Computed values

surface reaction Al(CH3CH(CH2)CH3)3Cl(ads) → Al(CH3CH(CH2)CH3)3(ads) + Cl(ads) on IrAl(110) with mixed Al/Ir termination; harmonic transition-state theory on rev-vdW-DF2 (remark: this method missed its lab check on barriers; a bond is so stretched that an adsorbate may be little more than its pieces; the saddle has no imaginary mode on a rigid slab; the barrier may be too low, as DFT didn't follow the whole path); 200 °C forward rate constant, log10(k/s⁻¹) 8.1; 300 °C forward rate constant, log10(k/s⁻¹) 9.0; 400 °C forward rate constant, log10(k/s⁻¹) 9.6
the aqueous cleavage of the Si-Si bond of Si(SiH3)(OH)2-SiH3 (a cluster model of silicon) by HF2⁻, no further explicit waters, etchant at 1 mol/L, associative path; ωB97M-V/C-PCM//B3LYP-D4 (remark: this method missed its lab check; with so few waters the separated reactants lie too high, so the etchant seems too reactive); complexation free energy at 25 °C (reactant complex minus separated reactants) -3.6 kJ mol⁻¹; Gibbs free energy of the first transition state (Si-F bond formation) relative to the separated reactants at 25 °C 26.9 kJ mol⁻¹; free energy of the adduct intermediate relative to the isolated reactants at 25 °C 11.7 kJ mol⁻¹; Gibbs free energy of TS2 (Si–Si cleavage with 2 H transfers) relative to the separated reactants at 25 °C 26.4 kJ mol⁻¹; G_rel of the product complex (25 °C, reference: infinitely separated reactants) -135.8 kJ mol⁻¹
rock-salt MgO with 2 Al for Mg and 2 Li for Mg in 16 formula units, lowest arrangement found, stress-free, space group P4/mmm, pseudocubic axes a ≤ b ≤ c; DFT (LDA) (remark: the same calculation in r2SCAN+rVV10 missed its lab check); ω_soft (E ∥ a) 220 cm⁻¹; soft phonon frequency for polarization along b 217 cm⁻¹; frequency of the soft mode polarized along c 217 cm⁻¹; soft-mode fraction of the ionic dielectric tensor component ε_ion,aa 0.51; relative contribution of the soft mode to the lattice dielectric constant along b 0.32; c-axis soft-mode contribution normalized to the c-axis ionic dielectric constant 0.32
an extra La atom in amorphous Cu50Ta50, relaxed from the largest voids, mean over sites; DFT-r2SCAN (remark: a learned potential made the glass); Q_B(La), relaxed site 0.98 e; atomic volume of La at its relaxed site from Bader analysis 19.6 Å3; magnetic moment of La at rest 0 μB; minimum interatomic distance to La at its resting site 2.69 angstrom
ZnO:V (P6₃mc) with [V] = 5.9×10²⁰ cm⁻³ (1.39% of Zn sites), periodic array of neutral dopants, at the undoped r2SCAN lattice, no spin-orbit coupling; LAK on r²SCAN geometries (remark: not checked against measurements); mean position of the majority-spin V d resonance in the conduction band with respect to the valence band top 3.70 eV; E_min(V d, majority spin, CB) − E_VBM 3.59 eV; top of the majority-spin V d level in the conduction band above the valence band edge 4.05 eV; filling of the majority-spin vanadium d level in the conduction band 0.0 %; V weight of the majority-spin V d level in the conduction band 66 %
Si3≡Si• dangling bond near the HfSiO4/Si(001) interface, 0.6 Å into the Si from interface 1, the upper (001) face of Si against HfSiO4, total charge 0, reaction: Si-H + HCl → Si-Cl + H2; HSE06 + transition-state theory with a kT/h prefactor (remark: one path at one site in one model; not checked against measurements); log10 of the forward rate constant (s⁻¹) from the ZPE-corrected barrier at 125 °C 7.9; log10 of the forward rate constant (s⁻¹) from the ZPE-corrected barrier at 400 °C 10.2; log10(k_rev/s⁻¹) with zero-point energy correction at 125 °C -2.4; log10(k_rev/s⁻¹) with zero-point energy correction at 400 °C 4.1
amorphous GaZnO_x (Ga/Zn = 2/1), O atom (bonded to 2 Ga and 1 Zn; 2.69 Å from the defect) at interstitial H (charge -1; as H on metal; nearest metals Ga at 1.6 Å, Ga at 2.0 Å, Ga at 2.5 Å, Ga at 3.1 Å and Zn at 3.4 Å); LAK on r²SCAN geometries (remark: such values missed their lab check; a learned potential made the glass; usually not the lowest form at this charge); oxygen-17 quadrupolar coupling C_Q 5.15 MHz
H-adsorbed β-Si3N4(0001) (rearranged, initially bare, 12.0 atoms/nm²), removal of one surface atom as NH3(g), 1.50 nm² cell; HSE06//r²SCAN+rVV10 (remark: not checked against measurements; a rebuilt layer, which a real surface needn't reach; an upper bound); E_rem, lowest value among the sites found, any ligands sourced from the surface 5.10 eV
the intermediate in the aqueous cleavage of the Si-O bond of Si(CH3)2-O in the ring Si(CH3)2O(SiH2O) (a cluster model of a low-k organosilicate) by HF, 3 further explicit waters, etchant at 1 mol/L, associative path; at this point: adduct; B3LYP-D4/C-PCM (remark: a structure keeps a stray imaginary mode); internuclear distance of the scissile Si–O bond to the leaving group 1.764 angstrom; d(Si–F) of the new bond 1.766 angstrom; angle between the newly formed bond and the leaving-group bond 88 degrees
CoSi2 (cobalt disilicide) (Fm-3m), Fe replacing Co; PBEsol on r²SCAN geometries (remark: not checked against measurements); Fe impurity formation energy, referenced to bulk Fe and bulk Co 0.62 eV
the reactant complex of the gas-phase reaction WF6 + Si(NH2)(OSiH3)3 → W(NH2)F5 + SiF(OSiH3)3, singlet; second reactant: a molecular model of an amino group on oxide; surface modeled: silicon oxynitride; r²SCAN-D4//ωB97X-D3(BJ) (remark: not checked against measurements); ΔH(298 K) relative to separated reactants -35.2 kJ mol⁻¹
S/wurtzite ZnO(10-10) (single adatom, bare surface); HSE06//r²SCAN+rVV10 (remark: the same calculation in r2SCAN+rVV10 missed its lab check on barriers; assumes that the spin changes freely along the path); adatom migration barrier for hopping in the most favourable direction 1.731 eV; hopping barrier in the direction with the second-lowest diffusion barrier 1.965 eV
hydroxyl-terminated hexagonal La2O3(0001) with a surface OH density of 10.0 nm⁻², reaction O-H* + La(iPrCp)3 → O-La(iPrCp)2* + iPrCpH (first ligand exchange), 1.20 nm² cell; ωB97M-V//r²SCAN+rVV10 (remark: r2SCAN+rVV10 missed its lab check on barriers; a higher saddle may lie on the way; crowded by its periodic images); activation energy with respect to the adsorbed reactant 0.96 eV; ΔE_TS with reactants at infinite separation as reference -1.36 eV; activation energy of the reverse reaction starting from the adsorbed products 0.37 eV
amorphous indium gallium zinc oxide with an atomic ratio of In:Ga:Zn = 10:1:1, O atom (bonded to 2 In and 1 Ga; 2.85 Å from the defect) at an O vacancy with one H 3.3 Å away (charge -1; as H on metal; the missing O was bonded to 2 Ga and 1 Zn; the metals nearest to the vacant site are Ga at 1.6 Å, In at 2.0 Å, Ga at 2.2 Å, Zn at 3.3 Å and In at 3.7 Å); LAK on r²SCAN geometries (remark: such values missed their lab check; a learned potential made the glass; it may ionize in a larger cell; metals trap two of the electrons, and in HSE06 such forms are almost never as stable as charge +1; includes a lasting rearrangement of the glass); oxygen-17 quadrupolar coupling C_Q 5.33 MHz
reaction MoH2Cp2* + H* → MoHCp2* + H2* on Si-terminated Mo5Si3(110); optB88-vdW//rev-vdW-DF2 (remark: the same calculation in rev-vdW-DF2 missed its lab check; a lower path, on which other bonds change too, may exist); E_a relative to separately adsorbed reactants 1.69 eV
zinc-blende indium monophosphide (F-43m), Pd hopping between interstitial positions, path: the lowest for long-range travel, charge 0; DFT-r2SCAN (remark: this method missed its lab check); minimum eigenvalue of ΔP_ij = P_ij(saddle) − ⟨P_ij(ground state)⟩, averaged over orientations, P being the elastic dipole tensor (positive for expansion) -1.7 eV; middle principal value of the elastic dipole difference between the transition state and the orientational average of the ground state, positive for expansion 0.1 eV; largest principal value of the saddle-point elastic dipole tensor relative to the orientationally averaged ground-state dipole tensor (positive for lattice expansion) 2.3 eV
NH-terminated TiN(111) (1 ML of NH on the sites of the next N layer), C atom (bonded to 2 C and O) of intact adsorbed hexafluoroacetylacetone (enol), coverage 1.08 per nm²; PBEsol ΔSCF on r²SCAN+rVV10 geometries (remark: its lab check passed, but had no case like this; an idealized termination; a bond of the surface opens); E_B(C 1s) (E_F = 0, calibrated to one experimental line) 286.23 eV
S-doped 2H-MoSe2 (P63/mmc) with 1% of Se sites substituted (3.2×10²⁰ cm⁻³), bulk layered crystal, periodic array of neutral dopants, at the undoped r2SCAN+rVV10 lattice, no spin-orbit coupling; LAK on r²SCAN+rVV10 geometries (remark: not checked against measurements); E_V(doped) − E_V(undoped) with the host cores aligned 0.004 eV; retained spectral weight at the valence band maximum (VBM) 100 %; S contribution to the valence band maximum 0.3 %; host-core-aligned shift of the conduction band minimum (CBM) with doping 0.004 eV; Bloch character retained by the conduction band edge 100 %; S-projected weight of the conduction-band edge 0.2 %
wurtzite gallium mononitride (P63mc), Be–vacancy complex (Be_{Ga}–v_{Ga}), charge -2, spin 1, about C1 symmetry, nucleus: Ga with 4 N at 1.93 to 1.97 Å, 1.93 Å from the atom with the most spin; r²SCAN on HSE06 geometries (remark: the isotropic part lacks core polarization; in a test radical the isotropic part was over 25% off the all-electron value); Fermi contact term for ⁶⁹Ga -60.7 MHz; anisotropic part (A∥ − a_iso)/2 of the ⁶⁹Ga hyperfine interaction 2.09 MHz
amorphous In-Ga oxide (In:Ga = 1:2), O atom (bonded to 3 Ga; 2.59 Å from the defect) at interstitial H (charge +1; as a hydroxyl; nearest metals Ga at 2.3 Å, Ga at 2.7 Å, In at 2.7 Å, Ga at 2.8 Å and Ga at 2.9 Å); DFT-r2SCAN (remark: not checked against measurements; a learned potential made the glass; includes a lasting rearrangement of the glass; without the cell's charged background, about 0.2 eV higher per unit of positive charge; with the core hole its sign may differ); initial-state O 1s core-level binding energy shift relative to the O average in the defect-free film -0.08 eV; initial-state chemical shift of the O 1s XPS binding energy from the same atom's defect-free value -0.20 eV
diamond-cubic Ge (Fd-3m), C on Ge's site next to C on Ge's site, net spin 1 μB at charge -1 and 0 μB at charge -2; DD-r²SCAN (remark: the spin is unsure; the pair isn't bound at some charges; such values missed their lab check); Franck–Condon shift d_FC in charge state -1, from the geometry of charge state -2 0.11 eV; S (q = -1, from the q = -2 geometry) 5.2; ħω_eff, charge state q = -1, along the -1/-2 configuration coordinate 21 meV; Franck–Condon shift d_FC in charge state -2, from the geometry of charge state -1 0.12 eV; S (q = -2, from the q = -1 geometry) 5.4; ħω_eff, charge state q = -2, along the -1/-2 configuration coordinate 23 meV
hydroxylated alpha-phase Al2O3 (0001) with 15.3 × 10¹⁴ bridging OH groups per cm², C atom (in a molecule with no bond to the surface; bonded to 3 H and C) of intact adsorbed Pt(MeCp)Me3, coverage 0.73 per nm²; PBEsol ΔSCF on r²SCAN+rVV10 geometries (remark: not checked against measurements); core-level C 1s binding-energy shift (relative to C bonded to 3 H and C in gaseous Pt(MeCp)Me3) -1.05 eV
gas-phase ligand exchange TaH3Cp2 + AlCl3 → TaH2Cp2Cl + AlHCl2; transition-state theory with Eckart tunneling on r²SCAN-D4//ωB97X-D3(BJ) (remark: not checked against measurements; overstated, as the saddle lies below the reactants; the pair may be trapped as a complex); log₁₀ of the second-order rate constant (cm³ molecule⁻¹ s⁻¹) in the infinite-pressure limit at 100 °C -18.0; log₁₀ of the second-order rate constant (cm³ molecule⁻¹ s⁻¹) in the infinite-pressure limit at 200 °C -16.3; log₁₀ of the second-order rate constant (cm³ molecule⁻¹ s⁻¹) in the infinite-pressure limit at 300 °C -15.9; log₁₀ of the second-order rate constant (cm³ molecule⁻¹ s⁻¹) in the infinite-pressure limit at 400 °C -15.8
Si-O bond breaking by HF2⁻ in the water-solvated Si(CH3)(OH)2-OSiH3 cluster model of a low-permittivity organosilicate, 2 further explicit waters, etchant at 1 mol/L, associative path; DLPNO-CCSD(T)/CBS//B3LYP-D4 plus ωB97M-V/SMD solvation (remark: this method missed its lab check); ΔG‡(25 °C, largest rise from reactants or any earlier minimum) 59.3 kJ mol⁻¹; log10 of the Eyring rate constant per bond (s⁻¹) at 25 °C and 1 M etchant 2.4
surface reaction CHNH2_ads → CNH2_ads + H_ads on tetragonal MoSi2(110) terminated by both Mo and Si atoms; rev-vdW-DF2; TS C···H distance (bond cleavage) 1.48 angstrom; rigid-slab imaginary frequency at the first-order saddle point, given as a positive number 892 cm⁻¹; net Bader charge of the adsorbate at the transition state -1.52 e; ΔZPE‡ (forward) -0.15 eV
C-type yttrium(III) oxide, Ge–H complex (Ge_{Y}–H_{i}), charge -1, spin 1/2, on the Y site with 6 O at a mean 2.28 Å, about C1 symmetry, nucleus: Y with 6 O at 2.13 to 2.37 Å, 3.42 Å from the atom with the most spin; DFT-HSE06 (remark: this charge is never the stable one; the isotropic part lacks core polarization); isotropic part of the ⁸⁹Y hyperfine tensor -4.01 MHz; Y-89 axial HFCC b (A∥ = a_iso + 2b) -1.12 MHz
HfZrO4 (hafnium zirconate) (Pc), vacancy–H complex (v_{O}–H_{i}), on the O site with 2 Hf + 1 Zr neighbours at a mean 2.11 Å, net spin 1 μB at charge +2 and 0 μB at charge +1, in a metastable form at charge +1; DFT-HSE06 (remark: one charge is never the lowest (negative U); the pair isn't bound at some charges; the host also self-traps holes; such values missed their lab check); full width at half maximum of the emission band at 0 K for hole capture at charge +1 0.48 eV
amorphous indium gallium zinc oxide with an atomic ratio of In:Ga:Zn = 2:1:3, O atom (bonded to 2 In, 1 Ga and 1 Zn; 2.44 Å from the defect) at interstitial H (charge -1; as H on metal; nearest metals Zn at 1.9 Å, In at 1.9 Å, Zn at 2.1 Å, Zn at 2.2 Å and In at 3.4 Å); LAK on r²SCAN geometries (remark: such values missed their lab check; a learned potential made the glass; usually not the lowest form at this charge; includes a lasting rearrangement of the glass); oxygen-17 quadrupolar coupling C_Q -3.14 MHz
Si(100)-(2×1) with the dangling bond of every dimer atom saturated by one H, C atom (in C7H7O; bonded to H and 2 C; one of 5 alike) of reacted benzaldehyde (turned into C7H7O (with H from the slab, on Si)), coverage 0.85 per nm²; HSE06 ΔSCF on r²SCAN+rVV10 geometries (remark: not checked against measurements; other products may be lower); core-level C 1s binding-energy shift (relative to C bonded to H and 2 C in gaseous benzaldehyde, a mean over 5 such atoms) -1.65 eV
breaking of the silicon-silicon bond in Si(SiH3)3-SiH3 (a molecular model of silicon) by the NH2O⁻ ion in water, 3 further explicit waters, etchant at 1 mol/L, associative path; ωB97M-V/C-PCM//B3LYP-D4 (remark: this method missed its lab check); G_rel of the product complex (25 °C, reference: infinitely separated reactants) -42.5 kJ mol⁻¹
the reaction CH3CH2I* → C2H5* + I* on Rh(111) precovered with 1.9 (EtCp) per nm², 1.57 nm² cell; RPBE//rev-vdW-DF2 (remark: not checked against measurements); ΔE_rxn (species adsorbed separately) -1.22 eV
tetragonal germanium oxide, Ti interstitial; DD-RSH-CAM (remark: a lower state may be missing; less sure for a partly filled d or f shell; the host's gap may be too wide; this method missed its lab check); trap level E_t − E_v (+3/+4) 3.13 eV; trap depth E_c − E_t (+3/+4) 2.06 eV; trap level E_t − E_v (+2/+3) 3.67 eV; trap depth E_c − E_t (+2/+3) 1.52 eV; trap level E_t − E_v (+1/+2) 4.66 eV; trap depth E_c − E_t (+1/+2) 0.54 eV